{"formula": "In4GaP3Sb2", "sg": "R3m", "case": "-1.5% biaxial strain in the (11-20) plane", "xc": "SevenNet-0 (machine-learned potential)", "energy relative to the unstrained cell [meV/atom]": 2.930, "mean in-plane stress, positive in tension [GPa]": -1.071}